With RPBE, we obtain for the (001) Bi₄InSe₇ surface in C2/m (remark: relaxed again to a c axis 13% longer than its try's) an E_ads(H) from RPBE of 0.56 eV, an energy of adsorption of OH (GGA-RPBE) of 0.32 eV and a RPBE adsorption energy difference ΔE_H − ΔE_OH of 0.24 eV.

Calculations on the (100) LaMg₂Pd surface in Cmcm with DFT (r2SCAN) yield a surface energy σ of 1.01 J/m^2.

With HSEsol, we obtain for CsRb₇Na₁₆Sb₈Se₃₂ in I4̄2m a total magnetic moment per atom of 0.00 Bohr magnetons per atom.

With DFT (r2SCAN), we obtain for the (211) Hf₂TaSi₂ surface in P4/mbm a r2SCAN molecular adsorption energy of N₂ of -2.24 eV.

With DFT (r2SCAN), we obtain for the (12-31) surface of Ce2Co12P7 in P-6 a r2SCAN molecular adsorption energy of H₂ of -0.55 eV.

Calculations on W₃Te₂ in I4/mmm with optB86b-vdW yield an atomic volume of 20.3 Å^3/atom.

Calculations on Ba₃BiO₆ in P2₁/c with DFT (r2SCAN) yield a bulk modulus of 82 GPa.

With revTPSS, we obtain for Ti₂Ni₃Cu₃ in R32 a mass density of 7.97 g/cm³ and a D(E_F) of 0.48 per eV per atom.

With hybrid DFT (HSE06), we obtain for MgZnSi₂P₄ in I4̄ a calculated minimum direct energy gap of 2.02 eV.

Calculations on the (110) Lu₂NiAg surface in P4/mmm (NM calculation) with DFT (r2SCAN) yield a WF of 3.40 eV.

Calculations on the (001) Nd₅Ta₂O₁₂ surface in C2/m with DFT (r2SCAN) yield a surface energy σ of 1.11 J/m^2.

With DFT (r2SCAN), we obtain for Cd₃₁FeO₁₆Te₁₆ in C2 a heat of formation of -0.78 eV/atom.

With HSEsol, we obtain for Ge₃₈Sb₇PI₈ in R3 a calculated energy band gap of 1.75 eV.

With r²SCAN+rVV10, we obtain for Dy₂O₂(CN₂) in P3̄m1 (remark: 4f moments left out) a total magnetic moment per atom of 0.00 Bohr magnetons per atom.

Calculations on CuTa₃O₈ in P2₁/c with DD-r²SCANH with spin-orbit coupling yield a calculated energy band gap of 2.18 eV.

With DFT (r2SCAN), we obtain for the (201) surface of Ta3NbC4 in Cmmm a WF of 3.57 eV.

In experiments on Cu2Cd (MgZn2 type (C14), P63/mmc), the formation enthalpy is -6.4 kJ/mol (298 K). With DFT (r2SCAN), we obtain for Cu2Cd Laves phase in P63/mmc a heat of formation of 0.00 eV/atom.

With the study of doping limits (r²SCAN, against HSE06's band edges), we obtain for beta-Ge₃N₄ in P6₃/m a CBM energy minus n-type Fermi-level pinning energy of -0.47 eV, a p-type doping limit relative to the valence band maximum of 0.34 eV and a max(n-type doping limit below CBM, p-type doping limit above VBM) of 0.34 eV.

With DFT (r2SCAN), we obtain for W₃Mn₃C in Fd3̄m a bulk modulus of 206 GPa.

Calculations on a Na atom occupying a Cd lattice site in CdGaON in Pca2₁ with the study of a defect (r²SCAN, against HSE06's band edges, with one trapped carrier's self-interaction removed) yield a defect formation enthalpy at mid-gap E_F under the growth conditions most favourable to the defect of 1.97 eV.

Calculations on the (001) NbPt₃ surface in Pmmn with DFT (r2SCAN) yield a WF of 5.25 eV.

Calculations on CsCeS₂ in R3̄m with DFT (r2SCAN) yield a mass density of 4.36 g/cm³, a decomposition energy (negative if stable) of -138 meV atom⁻¹ and an E_coh of 4.77 eV/atom.

With DFT (r2SCAN), we obtain for K2ZnAlF7 in Imma an atomic volume of 13.5 Å^3/atom.

With DFT (r2SCAN), we obtain for c-In₂O₃ a total magnetic moment per atom of 0.00 Bohr magnetons per atom.